DFT results

When ZrAgSn2 (space group P4/mmm) is calculated with DFT (r2SCAN), the density of states within about 0.4 eV of the Fermi level is 0.482 states/eV per atom.

We ran DFT (r2SCAN) on a V_Ir^{×} center in TaIr2Cu intermetallic (space group I4/mmm, #139) (cell size N_atoms = 32) and found that its density of states within about 0.4 eV of the Fermi level is 0.542 states/eV per atom.

We ran DFT (r2SCAN) on a V_Ag^{×} center (next to 9 Ag and 3 Cu) in Ag4Cu3 intermetallic (space group R-3m, #166) (cell size N_atoms = 28) and found that its density of states within about 0.4 eV of the Fermi level is 0.274 states/eV per atom.

When Ta5Ru7 intermetallic (space group P-3m1, #164) is calculated with MS0, the density of states within about 0.4 eV of the Fermi level is 1.036 states/eV per atom.

When Mo substituting for Zr (8-fold site) in Zr5Pt3 (space group P63/mcm) (1 in 20) is calculated with hybrid DFT (HSE06), the density of states within about 0.4 eV of the Fermi level is 0.609 states/eV per atom.

We ran r2SCAN+D3(BJ) on tantalum ruthenium silicide (TaRu3Si2) (space group P4/mmm, #123) (remark: doubtful: the average over energy may be far from the value at the Fermi level itself, and can even change the other way) and found that its density of states within about 0.4 eV of the Fermi level is 0.496 states/eV per atom.

We ran r2SCAN+rVV10 on a Cd_In center in Ag2AlInPd2Zr2 (space group P-4m2, #115) (1 out of 4) and found that its density of states within about 0.4 eV of the Fermi level is 0.434 states/eV per atom.

We ran DFT (r2SCAN) on VCo2Ni intermetallic (space group R-3m, #166) (remark: doubtful) and found that its density of states within about 0.4 eV of the Fermi level is 0.616 states/eV per atom, its spin polarisation near the Fermi level is -50.54 % and its largest spin moment on one atom is 1.110 μB.

We ran DFT (LDA) on a Te_Bi^{×} center (site 1 of 2) in indium bismuth telluride (InBi4Te7) (space group P-3m1, #164) (cell size N_atoms = 36) (remark: doubtful: the average over energy may be far from the value at the Fermi level itself, and can even change the other way) and found that its density of states within about 0.4 eV of the Fermi level is 0.225 states/eV per atom.

When a vanadium-for-Cr substitution (site 2 of 2) in chromium aluminum carbide (space group R3m, #160) (1 out of 14) is calculated with DFT (r2SCAN), the density of states within about 0.4 eV of the Fermi level is 0.785 states/eV per atom.

When La substituting for W in W (space group Im-3m) (1 in 32) is calculated with DFT-PBEsol, the density of states within about 0.4 eV of the Fermi level is 0.484 states/eV per atom.

We ran r2SCAN+SOC on a P_S center in Ag2CuS4Sb (space group I-42m, #121) (1 out of 16) and found that its density of states within about 0.4 eV of the Fermi level is 0.249 states/eV per atom.

When La substituting for Ba in BaSrGe2 (space group Pmc21) (1 in 8) is calculated with r2SCAN+rVV10, the density of states within about 0.4 eV of the Fermi level is 0.421 states/eV per atom.

We ran DFT (r2SCAN) on a V_Hf^{×} center (site 3 of 3) in C4Hf3Si2W3 (space group P3m1, #156) (cell size N_atoms = 48) (remark: doubtful: the cells may differ in a second way, such as a distortion that only some of them made, so their differences needn't come from the stated change) and found that its density of states within about 0.4 eV of the Fermi level is 0.376 states/eV per atom.

When a Si_C center in cubic tantalum carbide (1 out of 27) is calculated with DFT (r2SCAN), the density of states within about 0.4 eV of the Fermi level is 0.301 states/eV per atom.

We ran DFT-PBEsol on CoRh15Al16 intermetallic (space group Fm-3m, #225) and found that its density of states within about 0.4 eV of the Fermi level is 0.341 states/eV per atom.

We ran DFT (LDA) on a V_Se^{×} center (next to 6 In) in GaIn5Se2Te4 (space group P3m1, #156) (cell size N_atoms = 36) and found that its density of states within about 0.4 eV of the Fermi level is 0.351 states/eV per atom.

We ran vdW-DF3-opt1 on Hf substituting for Ti (3-fold site) in Ti4AlC3 (space group P63/mmc) (12.5% Hf) and found that its density of states within about 0.4 eV of the Fermi level is 0.283 states/eV per atom.

We ran revTPSS on barium gold antimonide (Ba2AuSb) (space group P4/mmm, #123) and found that its density of states within about 0.4 eV of the Fermi level is 0.376 states/eV per atom.

We ran DFT (r2SCAN) on a V_Co^{×} center (8-fold site) in cobalt silicide (Co5Si3) (space group P6_3/mcm, #193) (cell size N_atoms = 32) and found that its density of states within about 0.4 eV of the Fermi level is 0.519 states/eV per atom, its spin polarisation near the Fermi level is -39.58 %, its net spin moment of the cell is 18.54 μB and its largest spin moment on one atom is 1.288 μB.

We ran SOGGA on Ba2Br2Cu3O4 (space group Fmmm, #69) and found that its density of states within about 0.4 eV of the Fermi level is 0.248 states/eV per atom, its spin polarisation near the Fermi level is 19.07 % and its largest spin moment on one atom is 0.366 μB.

Experiment gives MnGaGe (P4/nmm) an ordered moment of 1.66 μB (Cu2Sb type, for Mn, M(I) site). We ran DFT (r2SCAN) on manganese gallium germanide (MnGaGe) (space group P4/nmm, #129) and found that its density of states within about 0.4 eV of the Fermi level is 0.390 states/eV per atom, its spin polarisation near the Fermi level is 27.06 % and its largest spin moment on one atom is 2.475 μB.

We ran DFT-PBEsol on Ru substituting for Fe in FePt2Cu (space group Pmmm) (1 in 8) and found that its density of states within about 0.4 eV of the Fermi level is 0.837 states/eV per atom, its spin polarisation near the Fermi level is -2.22 %, its net spin moment of the cell is 2.422 μB and its largest spin moment on one atom is 3.181 μB.

We ran optPBE-vdW on hafnium zirconium tantalum nitride (HfZr3Ta2N6) (space group Cm, #8) and found that its density of states within about 0.4 eV of the Fermi level is 0.347 states/eV per atom.

We ran AM05 on an O_i^{×} center in tantalum tungsten carbide (Ta3WC3) (space group R3m, #160) (cell size N_atoms = 28) and found that its density of states within about 0.4 eV of the Fermi level is 0.375 states/eV per atom.

We ran DFT (r2SCAN) on a V_O^{×} center (3-fold site) in scandium bismuth oxide (Sc6BiO12) (space group R-3, #148) (cell size N_atoms = 38) and found that its density of states within about 0.4 eV of the Fermi level is 0.000 states/eV per atom.

When a V_Rh^{×} center in RhCo2Al4 intermetallic (space group R-3m, #166) (cell size N_atoms = 28) is calculated with DFT-PBEsol, the density of states within about 0.4 eV of the Fermi level is 0.620 states/eV per atom.

We ran DFT (r2SCAN) on tantalum niobium molybdenum phosphide (Ta3Nb2Mo2P7) (space group P3m1, #156) and found that its density of states within about 0.4 eV of the Fermi level is 0.324 states/eV per atom.

When a V_Ag^{×} center (site 1 of 6) in Ag6Al5 intermetallic (space group Cm, #8) (cell size N_atoms = 33) is calculated with v2-sregTM, the density of states within about 0.4 eV of the Fermi level is 0.323 states/eV per atom.

When a Mn_Co center in CoPt3 intermetallic (space group P-6m2, #187) (1 out of 9) is calculated with HSE12s, the density of states within about 0.4 eV of the Fermi level is 0.570 states/eV per atom, the spin polarisation near the Fermi level is -12.01 % and the largest spin moment on one atom is 4.324 μB.

We ran DFT (r2SCAN) on Nb substituting for Sb in CuSbF6 (space group Fm-3m) (1 in 4) (remark: doubtful: the cells may differ in a second way, such as a distortion that only some of them made, so their differences needn't come from the stated change) and found that its density of states within about 0.4 eV of the Fermi level is 0.276 states/eV per atom.

We ran DFT (r2SCAN) on a Ta_Ru^{×} center in Ta2RuFe3 intermetallic (space group P6_3/mmc, #194) (cell size N_atoms = 36) and found that its density of states within about 0.4 eV of the Fermi level is 0.931 states/eV per atom, its spin polarisation near the Fermi level is 3.13 % and its largest spin moment on one atom is 2.523 μB.